Simulation summary

According to transition-state theory on rev-vdW-DF2//r²SCAN+rVV10, the reaction O-H* + Si2Cl6 → O-Si(SiCl3)Cl2* + HCl on a-SiO2 (4.1 OH/nm²) (lateral cell area 1.45 nm², under 10 Pa of gas) (remark: not checked against measurements; one patch of a glass that a learned potential made; the slab has a lower form) has a kB T² d ln k_des/dT for the gaseous product at 250 °C of 0.29 eV and a log10(k_des/s⁻¹) of the gaseous product at 250 °C of 12.3.

At the r²SCAN+rVV10 level, Hf0.5Zr0.5O2:Ca (3.12 cat%) in the monoclinic P21/c phase with compensating V_O on 1.56% of sites (-1% biaxial strain relative to the polar phase's (111) plane, lowest-energy orientation for this phase, one Zr16Hf15CaO63 SQS cell) (remark: not checked against measurements; the monoclinic phase is strongly distorted) shows a shortest lattice parameter of the pseudocubic cell of 5.064 Å, a median of the three pseudocubic lattice parameters of 5.163 Å and a longest pseudocubic axis of 5.366 Å.

According to DD-PBE0, the N_O defect in a-In-Ga-O (In/Ga = 1/5) (on a host O site, original nearest neighbours Ga (1.87 Å), Ga (1.89 Å) and In (2.13 Å)) (remark: a learned potential made the glass; not checked against measurements, and a related check on crystals missed; one site in one model) has a transition level (+1/−1) below Ec of 1.60 eV and a transition level (+1/−1) above Ev of 2.62 eV.

According to r²SCAN with half a core hole, an O atom (neighbours Ga at 1.86 Å (which has 5 O), Zn at 1.94 Å (4 O), Ga at 2.00 Å (5 O), Zn at 2.08 Å (4 O)) in amorphous In-Ga-Zn-O (In:Ga:Zn = 3:1:2) (defect-free, melt-quenched sample 2, broadened by 1 eV, energy scale aligned to the experimental peak of ZnO) (remark: not checked against measurements; a learned potential made the glass) has a peak absorption cross section at the oxygen K edge (1st peak out of 3) of 1.20 Mb, a maximum cross-section σ_max of O K-edge absorption peak 2 of 3 of 0.90 Mb and a σ_abs at the 3rd of 3 O K-edge peaks of 0.56 Mb.

According to DFT-r2SCAN, C in the symmetric tilt Σ3(112)/[1-10] GB of fcc Cu (most stable site, solute coverage of 1 atom per 0.63 nm²) has a shortest C-Cu distance from the solute of 1.98 Å, a net atomic charge of the C solute (Bader) of -1.03 e and a Voronoi volume VV of solute C of 7.3 Å3.

At the harmonic transition-state theory on RPBE//rev-vdW-DF2 level, MoO2(NH)* → MoO(OH)N* on the Mo/N-terminated β-Mo2N(001) surface shows a log10 kf(200 °C) in s⁻¹ of -5.2, a log10 kf(300 °C) in s⁻¹ of -2.1, a log10 kf(400 °C) in s⁻¹ of 0.2 and a log₁₀ of the backward rate constant kb (s⁻¹) at 300 °C of -0.1.

According to transition-state theory on ωB97M-V//r²SCAN+rVV10, the reaction Ru(tmm)(CO)3 → Ru(tmm)(CO)2* + CO (Ru(tmm)(CO)3 = tricarbonyl(trimethylenemethane)ruthenium) at a full inhibitor layer of aniline (bound by aniline + OH* → C6H6N* + H2O; 4.5 per nm²), less one molecule per cell, on a-Al2O3 (7.2 OH/nm²) (lateral cell area 1.11 nm², under 10 Pa of gas) (remark: not checked against measurements; from a constrained structure, not a true saddle; one patch of a glass that a learned potential made; the slab has a lower form; with estimated vibrations) has a log10 k_fwd (k_fwd in s⁻¹, adsorbed reactant) at 250 °C of -19.6.

At the r²SCAN+rVV10 with PBEsol's Born charges and ε∞ level, rutile TiO2 with 2 Ga for Ti and 1 O vacancy in 8 formula units (lowest arrangement found, (001) film at -2% biaxial strain, space group Cm, the ideal rutile cell's axes a ≤ b, single domain at 0 K and fixed strain) (remark: this method missed its lab check; functionals disagree on whether it's polar; undoped rutile TiO2 comes out much too soft) shows an isotropic average of the static dielectric tensor of 108, a static dielectric constant perpendicular to the film of 54.5, a total (electronic + ionic) dielectric constant along a of 135, a b-axis static dielectric constant of 135 and a static permittivity εc of 54.5.